DFT results

Within r2SCAN meta-GGA, Al6AuBa (P4/mmm) is found to have a product of resistivity and electron mean free path along the least favourable axis of 32.7 ×10⁻¹⁶ Ω m².
SnIr3La2 (R-3m) was studied in r2SCAN meta-GGA, where its product of resistivity and electron mean free path along the least favourable axis equals 16.8 ×10⁻¹⁶ Ω m².
AuPt3Ca2Si4 (P-4m2) was studied in r2SCAN meta-GGA, where its product of resistivity and electron mean free path along the least favourable axis equals 48.4 ×10⁻¹⁶ Ω m².
Ti8CoGa2 (Immm) was studied in r2SCAN meta-GGA, where its product of resistivity and electron mean free path along the least favourable axis equals 107 ×10⁻¹⁶ Ω m².
ordered BaZnSn0.5Si0.5 (P-6m2) was studied in r2SCAN meta-GGA, where its product of resistivity and electron mean free path along the least favourable axis equals 142 ×10⁻¹⁶ Ω m².
Ca4PdPt (C2/c) was studied in r2SCAN meta-GGA, where its product of resistivity and electron mean free path along the least favourable axis equals 50.2 ×10⁻¹⁶ Ω m².
Sc4SbN3 (P6_3/mmc) was studied in r2SCAN meta-GGA, where its product of resistivity and electron mean free path along the least favourable axis equals 28.4 ×10⁻¹⁶ Ω m².
Within r2SCAN meta-GGA, Al6RuFe5 (P2/m) is found to have a product of resistivity and electron mean free path along the least favourable axis of 30.0 ×10⁻¹⁶ Ω m².